## amorphous multicomponent oxide with In, Ga and Zn cations in a mole ratio of 1:1:2, Zn atom (bonded to 4 O; 2.59 Å from the defect) at interstitial H (charge +1; as a hydroxyl; nearest metals Ga at 2.5 Å, Zn at 2.6 Å, Zn at 2.6 Å, Ga at 2.7 Å and In at 2.7 Å)
r²SCAN results
remark: not checked against measurements; a learned potential made the glass; without the cell's charged background, about 0.2 eV higher per unit of positive charge; with the core hole its sign may differ
initial-state ΔBE(Zn 1s) vs. the Zn mean in the defect-free film: -0.24 eV
initial-state chemical shift of the Zn 1s XPS binding energy from the same atom's defect-free value: 0.36 eV